{"compound": "(11-20)-oriented CuKTe surface", "space_group": "P-6m2, #187", "system": "film thickness 11.0 Å", "method": "HISS", "theoretical minimum direct band gap [eV]": 2.528}
{"compound": "ordered GaTe0.25Se0.25S0.5", "space_group": "Pm, #6", "system": "two-dimensional (2D) nanosheet, thickness 1 layer", "method": "HSE06+D3", "theoretical minimum direct band gap [eV]": 2.329}
{"compound": "(100)-oriented ordered InAs0.8Sb0.2 surface", "space_group": "Imm2, #44", "system": "film thickness 8.7 Å", "method": "r2SCAN meta-GGA", "theoretical minimum direct band gap [eV]": 1.132}
{"compound": "Rb2Au2SeTe", "space_group": "Amm2", "system": "(010) surface, 3.5 Å film", "method": "HSE06 hybrid DFT", "remark": "doubtful: the cells may differ in a second way, such as a distortion that only some of them made, so their differences needn't come from the stated change", "theoretical minimum direct band gap [eV]": 2.204}
{"compound": "SiTe2", "space_group": "P21/c", "system": "sheet, 1 layer", "method": "r2SCAN+rVV10", "theoretical minimum direct band gap [eV]": 1.704}
{"compound": "(010)-oriented AlScO3 surface", "space_group": "P21/m, #11", "system": "film thickness 6.5 Å", "method": "HSE06 hybrid DFT", "theoretical minimum direct band gap [eV]": 5.117}
{"compound": "GaInSe3", "space_group": "C2/m, #12", "method": "EV93", "theoretical minimum direct band gap [eV]": 1.188}
{"compound": "In2SeS", "space_group": "P63mc", "system": "sheet, 1 layer", "method": "DFT-LDA", "theoretical minimum direct band gap [eV]": 1.598}
{"compound": "(010)-oriented Bi3SbTe6 surface", "space_group": "P21/m, #11", "system": "film thickness 4.3 Å", "method": "DFT-LDA", "theoretical minimum direct band gap [eV]": 1.157}
{"compound": "PtHf4S10", "space_group": "C2/m, #12", "system": "two-dimensional (2D) nanosheet, thickness 1 layer", "method": "r2SCAN+D3(BJ)", "theoretical minimum direct band gap [eV]": 1.639}
{"compound": "AuPS2", "space_group": "Pm, #6", "system": "two-dimensional (2D) nanosheet, thickness of 2 layers", "method": "DFT-LDA", "theoretical minimum direct band gap [eV]": 0.638}
{"compound": "InAl2AsSb2", "space_group": "Imm2", "method": "PBEsol+SOC", "theoretical minimum direct band gap [eV]": 0.527}
{"compound": "(001)-oriented CoGeTe surface", "space_group": "Pbca, #61", "system": "film thickness 5.5 Å", "method": "r2SCAN meta-GGA", "remark": "doubtful: the gap is so narrow that the bands may be crossed or inverted", "theoretical minimum direct band gap [eV]": 0.205, "expt.": "bulk CoGeTe (orthorhombic, Pbca): band gap 0.6 eV (approximate)"}
{"compound": "CdRb2FCl3", "space_group": "Immm, #71", "method": "HSE12s", "theoretical minimum direct band gap [eV]": 5.460}
{"compound": "(110)-oriented SnTiS3Se surface", "space_group": "Imm2, #44", "system": "film thickness 10.1 Å", "method": "HSE06 hybrid DFT", "theoretical minimum direct band gap [eV]": 1.359}
{"compound": "H3CdSI3", "space_group": "P1, #1", "system": "two-dimensional (2D) nanosheet, thickness of 4 layers", "method": "GAM", "theoretical minimum direct band gap [eV]": 1.238}